- La6SiSb2S3 (#12): r2SCAN+rVV10 density of states at the Fermi energy including spin-orbit interaction 0.36 per eV per atom
- MgTiZnIn (#47): r²SCAN average Bader volume per Mg atom 6.2 Å3, average Bader volume per Ti atom 14.7 Å3, average Bader volume per Zn atom 22.8 Å3, average Bader volume per In atom 28.5 Å3